DFT results

RuBrCl6 (C2/c) | HSE06 hybrid DFT | calculated bandgap 1.51 eV